First-principles data

Compound & Space group & System & Theory & Remark & Calculated minimum direct band gap [eV] \\
\hline
trigonal Ca2CdI6 & #162 & two-dimensional (2D) nanosheet, 4 layers & optB86b-vdW & doubtful: the result may owe much to the strain of another method's geometry & 2.527 \\